Simulation summary

* Hf4 S4 Se6 Sn1 in P3m1, uniaxial [1-100] strain of +3%: HSE theoretical band gap Eg 0.98 eV
* Ir3 Si4 in R-3m: MACE-MPA-0 (machine-learned potential) bulk elastic modulus 200 GPa